First-principles data

At the PET-OMAD-S (machine-learned potential) level, CdBePH [No. 156] (remark: without LO-TO splitting) shows a highest Γ-point phonon frequency of 1323 cm⁻¹.